r²SCAN+U+rVV10 gives MoHgCs$_2$Cl$_6$ (R-3m) an E$_{form}$ of -1.53 eV/atom.
r²SCAN+rVV10 predicts that C$_{10}$H$_{11}$NO$_3$S (P-1) has an E$_{form}$ of -0.24 eV/atom.
r²SCAN+rVV10 gives NpLiCsCl$_6$ (P-31c) an E$_{form}$ of -2.25 eV/atom.
r²SCAN+rVV10 gives NaRb$_2$AsCl$_6$ (I4/m) an E$_{form}$ of -1.73 eV/atom.
r²SCAN+rVV10 gives ZrTaTe4 (P-3m1) an E$_{form}$ of -0.70 eV/atom.
r²SCAN+rVV10 gives C$_4$H$_{10}$ClNO$_3$ (P2$_1$) an E$_{form}$ of -0.55 eV/atom.
r²SCAN+rVV10 predicts that Cu$_2$Ge$_3$Te$_4$ (C2/m) has an E$_{form}$ of 0.04 eV/atom.
r²SCAN gives Rh$_6$ZrSc (P4/mmm) an E$_{form}$ of -0.69 eV/atom.